Calculated properties

DFT-PBEsol gives Pt4B (R-3m) an atomic volume of 13.9 Å3/atom.
HSEsol gives Ga2In2P3As (Cmm2) an atomic volume of 22.9 Å3/atom.